crystal & system & method & remark & segregation energy from a substitutional site in bulk MoSi2 (negative if bound) [eV] \\
\hline
W on the Mo site at the (112)[1-10] symmetric tilt grain boundary in C11b MoSi2 & solute at the Mo site with the most free volume, 1 atom per 0.82 nm² & DFT (r2SCAN) & not checked against measurements & -0.02 \\